- wurtzite AlN (P63mc), -1% biaxial strain in the (10-10) plane: B3LYP calculated minimum direct energy gap 6.099 eV [experiment: unstrained AlN (wurtzite, P63mc): band gap 6.2 eV (300 K, direct)]
- ordered Cd0.5Zn0.5S (R3m, #160), (10-10) in-plane biaxial strain of -1.5%, no out-of-plane cell relaxation: HSE06@PBE calculated minimum direct energy gap 2.454 eV